DFT results

Q: What does r²SCAN with half a core hole give for an O atom (neighbours Ga at 1.80 Å (which has 4 O), Ga at 1.88 Å (5 O), Zn at 1.92 Å (5 O)) in amorphous InGaZnO4 (defect-free, quenched sample 1, 1 eV broadening, energy scale calibrated to ZnO's measured peak) (remark: such values missed their lab check; a learned potential made the glass)?
A: The O K-edge absorption threshold (taken at a cross-section of 0.25 Mb) is 532.89 eV, the intensity-weighted mean energy of the O K-edge absorption (528–548 eV) is 539.44 eV, the O K-edge XANES peak energy (peak 1 of 3) is 534.7 eV, the position of the 2nd of 3 oxygen K-edge absorption peaks is 537.9 eV and the energy position of peak 3 of 3 in the O K-edge absorption spectrum is 540.2 eV.

Task: estimate the harmonic transition-state theory on rev-vdW-DF2 result for the reaction CH3CCH* → CH3CC* + H* on Al/Ir-terminated IrAl(110) (remark: this method missed its lab check on barriers).
Answer: log10 of the forward rate constant in s⁻¹ at 200 °C -0.5, log10 of the forward rate constant in s⁻¹ at 300 °C 2.1, log10 of the forward rate constant in s⁻¹ at 400 °C 4.0, log10 of the site-normalized backward rate constant in s⁻¹ at unit coverages, 300 °C 4.7 and log10 of the reactive sticking probability at 300 °C 0.0

Task: estimate the PBE0-D3(BJ) result for gaseous SnH3(NEtMe).
Answer: closest Sn-H separation between the central atom and its ligands 1.706 Å, upper end of the range of central Sn to ligand H distances 1.721 Å, central-atom-to-ligand Sn-N distance 2.040 Å, partial charge on the central Sn from IAO population analysis 0.81 e and Q_Bader of the central Sn 1.59 e

Q: What does r2SCAN give for an O atom (bonded to 3 In and 1 Ga; to 2 In and 1 Ga without the defect; 3.22 Å from the defect) at an O vacancy (charge 0; the missing O was bonded to 3 In and 1 Ga; nearest metals In at 1.7 Å, Ga at 1.7 Å, In at 2.6 Å, In at 2.8 Å and In at 3.5 Å) in a-InGaZnO (In:Ga:Zn = 3:1:1) (remark: not checked against measurements; a learned potential made the glass; with the core hole its sign may differ)?
A: The initial-state O 1s binding energy relative to the average for oxygen in the defect-free film is -0.19 eV and the initial-state ΔBE(O 1s) vs. the same atom without the defect is 0.11 eV.

Task: estimate the r²SCAN+rVV10//rev-vdW-DF2 result for Mo/N-terminated β-Mo2N(001) with adsorbed Mo(HF)(NH) (remark: the same calculation in rev-vdW-DF2 missed its lab check; some starts fell apart, so it may be short-lived).
Answer: E_form using solid Mo and HF, NH3 and H2 gases as references 0.36 eV

Task: estimate the r²SCAN on r²SCAN+rVV10 geometries result for a Hf atom (bonded to 4 Br, and to O of the surface) of intact adsorbed HfBr4 on TiN(111), with a full layer of O in the places of the next N, and H on one O in three (coverage 1.08 per nm²) (remark: an idealized termination).
Answer: ground-state QTAIM charge of Hf 2.30 e, net Bader charge of the core-ionized hafnium atom, core-hole charge included 2.07 e and ΔN_Bader of the adsorbate (core-hole state minus ground state, overestimates charge transfer) 0.85

Q: What does r²SCAN+rVV10 give for a free-standing (011) film of 8 cation layers cut from polar orthorhombic (Pca21) ZrO2 (polar axis c, at -1.5% biaxial strain, with 1 × (OH⁻ added on the positive face and H⁺ added on the negative face) per 37 Å² cell) (remark: not checked against measurements)?
A: The average cation Bader charge in cation layer 1 (counted from the positive polar surface) is 2.63 e, the average cation Bader charge in cation layer 2 (counted from the positive polar surface) is 2.65 e, the average cation Bader charge in cation layer 3 (counted from the positive polar surface) is 2.67 e, the average cation Bader charge in cation layer 4 (counted from the positive polar surface) is 2.67 e, the average cation Bader charge in cation layer 5 (counted from the positive polar surface) is 2.68 e and the average cation Bader charge in cation layer 6 (counted from the positive polar surface) is 2.68 e.

Task: estimate the r2SCAN result for Al3Ru2 (#139) (structure type Os2Al3, tensile axis ∥ [001], other σij = 0).
Answer: true tensile stress at 15% strain 17.6 GPa, true tensile stress at 16.2% strain 17.6 GPa, true tensile stress at 17.5% strain 17.6 GPa and true tensile stress at 20% strain 16.5 GPa

Task: estimate the r²SCAN+rVV10//rev-vdW-DF2 result for Mo(cyclo[CCHCHCHCH])CpCl2 adsorbed on Mo(110) (remark: the same calculation in rev-vdW-DF2 missed its lab check; some starts fell apart, so it may be short-lived).
Answer: E_form using solid Mo and CH4, HCl and H2 gases as references 5.32 eV

Task: estimate the r²SCAN + transition-state theory result for the V_O+H complex in a-InGaO with In:Ga = 1:5 (mean of the values at the individual sites) (remark: a learned potential made the glass; not checked against measurements).
Answer: log10 hopping rate [s⁻¹], metal-bound H to OH, lowest-Ea hop, charge state +1, 100 °C -2.6, log10 hopping rate [s⁻¹], metal-bound H to OH, lowest-Ea hop, charge state +1, 250 °C 1.9 and log10 hopping rate [s⁻¹], metal-bound H to OH, lowest-Ea hop, charge state +1, 400 °C 4.4

Q: What does ωB97M-V/SMD//B3LYP-D4 give for the aqueous cleavage of the Si-Si bond of Si(OSiH3)2(SiH3)-SiH3 (a cluster model of silicon under its native oxide) by HF (3 extra explicit H2O, [etchant] = 1 M, associative alternative to the lowest pathway found) (remark: this method missed its lab check)?
A: The maximum Gibbs energy rise from the reactants or any minimum to a later transition state at 25 °C is 85.7 kJ mol⁻¹.

Task: estimate the ωB97M-V//PBE0-D3(BJ) result for the gas-phase reaction Zr(NHMe)4 → ZrH(NHMe)3 + HN=CH2 (remark: not checked against measurements).
Answer: 298 K reaction enthalpy 198.6 kJ mol⁻¹, free energy change ΔG for the reaction at 298 K, 1 bar 154 kJ mol⁻¹, free energy change ΔG for the reaction at 500 K, 1 bar 123 kJ mol⁻¹ and free energy change ΔG for the reaction at 700 K, 1 bar 92 kJ mol⁻¹

Task: estimate the r²SCAN+rVV10 result for the reaction O-H* + O-AlMe(OiPr)* → (O)2Al(OiPr)* + CH4 (later ligand exchange; following O-H* + AlMe2(OiPr) → O-AlMe(OiPr)* + CH4; the grafted Al is bonded to one O and one OH of the surface) on amorphous SiO2 with a surface OH concentration of 4.1 per nm² (slab model with a 1.45 nm² lateral cell) (remark: one patch of a glass that a learned potential made).
Answer: TS distance between the H and C atoms that become bonded 1.61 Å, transition-state interatomic distance of the O–H bond broken in the reaction 1.09 Å, transition-state interatomic distance of the Al–C bond broken in the reaction 2.04 Å and lower bound on the imaginary mode frequency at the first-order saddle point 303 cm^-1

Q: What does r²SCAN+rVV10 give for H2/Cl/Si0.5Ge0.5(100)-(2×1) with 1 ML Cl, i.e. one Cl per surface dimer atom (associative (non-dissociative) adsorption at 0.82 nm⁻²) (remark: one random arrangement of the alloy)?
A: The min. nonbonded d(H···Cl), H in adsorbate, Cl in surface is 3.24 Å and the largest change in H–H bond distance upon adsorption is 0.002 Å.

Task: estimate the ωB97M-V//ωB97X-D3(BJ) result for the gas-phase oxidative addition Pt(CH3)2(cod) + HI → PtH(CH3)2(cod)I (cod: 1,5-cyclooctadiene) (remark: this method missed its lab check on activation energies).
Answer: activation enthalpy at 298 K relative to the separated reactants on the singlet surface 47.1 kJ mol⁻¹

Q: What does r²SCAN + Boltzmann transport with a constant relaxation time give for CaCu4In (#216) (r2SCAN-optimized geometry) (remark: this method missed its lab check on Hall coefficients for a constant mean free path; the mean Hall coefficient's sign depends on the scattering that is assumed)?
A: The ordinary RH (295 K, B → 0) is -0.082 ×10⁻¹⁰ m³/C.